{"formula": "KSeO2F", "sg": "P21/m", "xc": "MACE-MPA-0 (machine-learned potential)", "lowest optical-branch frequency at the BZ center (negative for an imaginary mode) [cm^-1]": 44.38}
{"formula": "CoAsO4", "sg": "C2/m, #12", "case": "under biaxial strain of -2.4% in the (100) plane", "xc": "r2SCAN+D3(BJ)", "lowest optical-branch frequency at the BZ center (negative for an imaginary mode) [cm^-1]": 244.6}
{"formula": "Sr3InO", "sg": "Pm-3m", "xc": "SevenNet-l3i5 (machine-learned potential)", "lowest optical-branch frequency at the BZ center (negative for an imaginary mode) [cm^-1]": 70.60}
{"formula": "LiNbPtHg", "sg": "F-43m, #216", "xc": "PET-OMat-S (machine-learned potential)", "lowest optical-branch frequency at the BZ center (negative for an imaginary mode) [cm^-1]": 132.3}